Calculated properties

| Compound | Symmetry | Case | Method | Electron work function [eV] |
|---|---|---|---|---|
| P₂Ru₃Ti(010) slab | Pmc2₁ | film thickness 20.4 Å | rMS-RPBEl | 3.77 |